| crystal | symmetry | system | method | remark | result |
|---|---|---|---|---|---|
| wurtzite GaN | P63mc | P on N's site next to a vacancy of N, net spin 1 μB at charge 0 and 0 μB at charge -1 | HSE06 hybrid DFT | - | configuration-coordinate difference ΔQ between the q = 0 and q = -1 equilibrium geometries 2.57 amu^½ Å; largest single-atom relaxation between charge states 0 and -1 0.16 angstrom |
| rutile GeO2 | - | germanium vacancy (V_Ge), M_tot = 2 μ_B at q = 0, M_tot = 1 μ_B at q = -1 | r2SCAN meta-GGA | the same atoms are lower as another defect; the spin is unsure | configuration-coordinate difference ΔQ between the q = 0 and q = -1 equilibrium geometries 1.82 amu^½ Å; largest single-atom relaxation between charge states 0 and -1 0.13 angstrom |
| 3C-GaP | - | substitutional tantalum impurity at the gallium site (Ta_Ga), M_tot = 0 μ_B at q = +2, M_tot = 1 μ_B at q = +1 | DD-r2SCAN | - | configuration-coordinate difference ΔQ between the q = +2 and q = +1 equilibrium geometries 1.18 amu^½ Å; largest single-atom relaxation between charge states +2 and +1 0.04 angstrom |
| diamond cubic Si | Fd-3m | In on Si's site next to interstitial Ni, net spin 0 μB at charge +1 and 1 μB at charge 0 | DD-r2SCAN | - | configuration-coordinate difference ΔQ between the q = +1 and q = 0 equilibrium geometries 1.07 amu^½ Å; largest single-atom relaxation between charge states +1 and 0 0.06 angstrom |
| monoclinic ZrO2 | P2_1/c, #14 | substitutional scandium impurity at the zirconium site (Sc_Zr), N↑ − N↓ equivalent to 2 μB at q = +1 and 1 μB at q = 0, higher-lying local minimum at q = 0 | HISS | the same atoms are lower as another defect | configuration-coordinate difference ΔQ between the q = +1 and q = 0 equilibrium geometries 2.74 amu^½ Å; largest single-atom relaxation between charge states +1 and 0 0.19 angstrom |
| wurtzite AlN | P63mc | Ge on Al's site next to a vacancy of N, net spin 1 μB at charge -1 and 0 μB at charge -2, in a metastable form at charge -1 | r2SCAN meta-GGA | one charge is never the lowest (negative U) | configuration-coordinate difference ΔQ between the q = -1 and q = -2 equilibrium geometries 2.92 amu^½ Å; largest single-atom relaxation between charge states -1 and -2 0.30 angstrom |
| Ga_Al centre near the interface of Al2O3-capped GaN(0001) | - | a-Al2O3/GaN(000-1) N-face, interface 2, 4.9 Å into the a-Al2O3, site bonded to 5 O | HSE06 hybrid DFT | one site in one model; one charge is only metastable; includes a wider rearrangement of the stack; not converged with the cell's size; this method missed its lab check; includes rebonding | configuration-coordinate difference ΔQ between the 0 and -2 charge states 20.7 amu^½ Å |
| theta-Al2O3 | C2/m | Hf on Al's site, on the Al site with 6 O neighbours at a mean 1.93 Å, net spin 0 μB at charge +1 and 1 μB at charge 0 | HSE06 hybrid DFT | - | configuration-coordinate difference ΔQ between the q = +1 and q = 0 equilibrium geometries 2.89 amu^½ Å; largest single-atom relaxation between charge states +1 and 0 0.17 angstrom |
| Ga on the Si site near the a-SiO2/a-InGaZnO4 heterointerface (interface model 2) | - | 2.8 Å deep in the a-SiO2 layer measured from interface 1, bonded to 4 O | HSE06 hybrid DFT | one site in one model; involves a charge at which the stack's own anions bond to each other; this method missed its lab check; includes rebonding | configuration-coordinate difference ΔQ between the +1 and -1 charge states 12.3 amu^½ Å |
| zinc blende InP | - | indium-on-phosphorus antisite defect (In_P), M_tot = 1 μ_B at q = -1, M_tot = 0 μ_B at q = -2 | HSE06 hybrid DFT | - | configuration-coordinate difference ΔQ between the q = -1 and q = -2 equilibrium geometries 3.09 amu^½ Å; largest single-atom relaxation between charge states -1 and -2 0.11 angstrom |
| wurtzite BeO | P6_3mc, #186 | substitutional fluorine impurity at the oxygen site (F_O), N↑ − N↓ equivalent to 1 μB at q = -2 and 0 μB at q = -3, higher-lying local minimum at q = -2 | HSE06 hybrid DFT | it has rearranged away from the named sites; one charge is never the lowest (negative U) | configuration-coordinate difference ΔQ between the q = -2 and q = -3 equilibrium geometries 4.73 amu^½ Å; largest single-atom relaxation between charge states -2 and -3 0.85 angstrom |
| zinc blende Si0.5Ge0.5 | - | substitutional gallium impurity at the silicon site paired with a germanium vacancy (Ga_Si–V_Ge), chemically ordered alloy, total spin moment of 0 μ_B in the +1 charge state and 1 μ_B in the 0 charge state | r2SCAN meta-GGA | the same atoms are lower as another defect; one charge would lose its carrier to a band | configuration-coordinate difference ΔQ between the q = +1 and q = 0 equilibrium geometries 2.60 amu^½ Å; largest single-atom relaxation between charge states +1 and 0 0.20 angstrom |
| interstitial oxygen near the interface between amorphous La2O3 and the underlying amorphous SiO2 | - | distance to interface 1 = 5.3 Å, in a-La2O3, local coordination 3 La + 1 O at q = +2, 4 La at q = -2 | HSE06 hybrid DFT | one site in one model; a metastable level; this method missed its lab check; includes rebonding | configuration-coordinate difference ΔQ between the +2 and +1 charge states 16.9 amu^½ Å |
| 4H-SiC | - | silicon vacancy paired with an interstitial hydrogen atom (V_Si–H_i), Si(k) site, total magnetization 1 μ_B (q = -2) and 0 μ_B (q = -3) | DD-r2SCAN | - | configuration-coordinate difference ΔQ between the q = -2 and q = -3 equilibrium geometries 0.77 amu^½ Å; largest single-atom relaxation between charge states -2 and -3 0.07 angstrom |
| rhombohedral perovskite LaAlO3 | - | substitutional manganese impurity at the aluminum site (Mn_Al), M_tot = 3 μ_B at q = +1, M_tot = 4 μ_B at q = 0 | r2SCAN meta-GGA | - | configuration-coordinate difference ΔQ between the q = +1 and q = 0 equilibrium geometries 2.45 amu^½ Å; largest single-atom relaxation between charge states +1 and 0 0.18 angstrom |
| interstitial H near the interface of HfO2 on Ga-terminated GaAs(001) | - | 0.7 Å into the amorphous HfO2 from interface 2, the lower cation-terminated (001) face of GaAs against HfO2, bonded to 1 O at charge +1, bonded to 1 O at charge -1 | HSE06 hybrid DFT | one site in one model; one charge is only metastable; the H stays a proton, with its electrons on the stack's own atoms; this method missed its lab check; includes rebonding | configuration-coordinate difference ΔQ between the +1 and -1 charge states 19.8 amu^½ Å |